First-principles data

Crystal & Space group & Theory & Remark & Energy relative to the composition-weighted average of InAs and InSb in their Fm-3m forms [meV/atom] \\
\hline
ordered InSb$_{0.5}$As$_{0.5}$ & P4/mmm & RPA@r2SCAN & doubtful: it includes the strain energy of another functional's geometry & 41.26 \\